NaPtGa [No. 62]
functional: r2SCAN meta-GGA
photon-energy span of the hyperbolic band: 0.00 eV
C*ab: 7
lightness L*: 83
a* (redness/greenness): 1
b* (yellowness/blueness): 7
lowest of the three principal plasma energies: 3.81 eV